Calculated properties

We ran DFT (PBEsol) on the (112̄0) rhombohedral Ti₂Ru₃Sb₂ surface [R3m] (4.4 Å slab) and found that its electron affinity χ is 4.10 eV. We ran DFT (r2SCAN) on the (100) tetragonal TiNi₃Al₄ surface [I4/mmm] (9.7 Å slab) and found that its magnetic moment per atom is 0.22 μB/atom. We ran DFT (PBEsol) on a thin film exposing the (010) face of La₃Bi₇ (thickness ~13 Å, As replacing the outermost Bi atoms) and found that its work function is 3.26 eV. When a substitutional Y impurity at the Sc site in rock-salt scandium monosulfide (1 of 27 replaced) is calculated with DFT (PBEsol), the energy of substitution is -0.09 eV. When Nb2IrSi2 [P4/mbm] is calculated with PET-OMat-S (machine-learned potential), the E_form is -0.68 eV/atom. When a neutral Ni vacancy defect in monoclinic LaScNiS₃ [P2₁/m] (supercell size: 24 atoms) is calculated with hybrid DFT (HSE06) (remark: doubtful), the total magnetic moment per cell is 0.500 μ_B and the maximum local spin moment is 0.298 μ_B. We ran DFT (PBEsol) on P substituting for O (site 1 of 2) in Rh2O3 [Pbcn] (1 in 24) (remark: doubtful: the moment doesn't fit the electron count, so bands are partly filled on this k-mesh) and found that its total magnetic moment per cell is 0.703 μ_B and its maximum local spin moment is 0.076 μ_B. We ran DFT (r2SCAN) on the (112̄0) trigonal RhCo₂Ni surface [P3m1] (6.4 Å slab) and found that its DOS within ~0.2 eV of E_F is 0.912 states/eV per atom, its spin polarization near E_F is -65.96 % and its maximum local spin moment is 2.114 μ_B.